{"formula": "(101) surface of α-cristobalite SiO2 bearing 2.4 trimethylsiloxy and 2.4 OH groups per square nanometer", "case": "C atom (in a molecule with no bond to the surface; bonded to 3 H and C; C-C 1.53 Å) of intact adsorbed 2,2,6,6-tetramethyl-3,5-heptanedione (enol), adsorption density 0.61 nm⁻²", "xc": "r2SCAN ΔSCF on r2SCAN+rVV10 geometries", "remark": "its lab check passed, but had no case like this; one of several forms of this termination", "core-level C 1s binding energy (from the vacuum level of the adsorbate-free surface, calibrated to one measured line) [eV]": 289.48}
{"formula": "wurtzite (B4) ZnO with a bare (10-10) surface", "case": "C atom (in C6H18N3Zr; bonded to 3 H and N; one of 6 alike) of the adsorbed product of the step Zr(NMe2)4 → Zr(NMe2)3* + NMe2*, adsorption density 0.75 nm⁻²", "xc": "r2SCAN ΔSCF on r2SCAN+rVV10 geometries", "remark": "its lab check passed, but had no case like this; the product may have lower forms", "core-level C 1s binding energy (from the vacuum level of the adsorbate-free surface, calibrated to one measured line) [eV]": 291.24}
{"formula": "adsorbate-free Cu (111) facet", "case": "C atom (bonded to O and 3 C) of intact adsorbed tBuOH, adsorption density 1.14 nm⁻²", "xc": "RPBE ΔSCF on r2SCAN+rVV10 geometries", "remark": "its lab check passed, but had no case like this; the hole is probably overscreened in this small cell", "core-level C 1s binding energy (from the Fermi level, calibrated to one measured line) [eV]": 286.91}
{"formula": "bare Pnma-NiSi(010) (shortest cell edge along b)", "case": "C atom (in C2H6Pt; bonded to 3 H and Pt, and to Ni of the surface) of reacted Pt(MeCp)Me3 (split into C2H6Pt (on Ni and Si), C6H7 (on Ni and Si) and CH3 (on Si)), adsorption density 0.89 nm⁻²", "xc": "PBEsol ΔSCF on r2SCAN+rVV10 geometries", "remark": "its lab check passed, but had no case like this; the thin slab distorts; the surface is metastable, as it has a lower form; other products may be lower", "core-level C 1s binding energy (from the Fermi level, calibrated to one measured line) [eV]": 283.52}
{"formula": "bare Mo(110)", "case": "C atom (bonded to 2 H, N and C; one of 2 alike) of intact adsorbed SiH3(NEt2), coverage 0.89 per nm²", "xc": "RPBE ΔSCF on r2SCAN+rVV10 geometries", "remark": "its lab check passed, but had no case like this; at best metastable, as a reacted form is lower", "core-level C 1s binding energy (from the Fermi level, calibrated to one measured line) [eV]": 285.50}
{"formula": "hexagonal La2O3(0001) hydroxylated to 10.0 OH groups/nm²", "case": "C atom (bonded to N and 2 C) of intact adsorbed aniline, adsorption density 0.83 nm⁻²", "xc": "PBEsol ΔSCF on r2SCAN+rVV10 geometries", "remark": "its lab check passed, but had no case like this; one of several forms of this termination; the surface is metastable, as it has a lower form; a bond of the surface opens; a little less sure, as it converged slowly", "core-level C 1s binding energy (from the vacuum level of the adsorbate-free surface, calibrated to one measured line) [eV]": 290.29}
{"formula": "bare 4H-SiC(11-20)", "case": "C atom (bonded to H and 2 C, and to C of the surface) of intact adsorbed aniline, adsorption density 0.93 nm⁻²", "xc": "PBEsol ΔSCF on r2SCAN+rVV10 geometries", "core-level C 1s binding energy (from the vacuum level of the adsorbate-free surface, calibrated to one measured line) [eV]": 290.82, "core-level C 1s binding-energy shift (relative to the substrate's own line) [eV]": 2.72}
{"formula": "bare Ir(111)", "case": "C atom (in C2CoNO3; bonded to O and Co, and to Ir of the surface) of reacted Co(CO)3(NO) (split into C2CoNO3 (on Ir) and CO (on Ir)), coverage 0.98 per nm²", "xc": "PBEsol ΔSCF on r2SCAN+rVV10 geometries", "remark": "its lab check passed, but had no case like this; other products may be lower", "core-level C 1s binding energy (from the Fermi level, calibrated to one measured line) [eV]": 285.66}